DFT results

According to v2-sregTM, a (10-10)-oriented surface of La<sub>6</sub>In<sub>2</sub>Sb in P-62m (7.5 Å film) has a work function of 3.16 eV.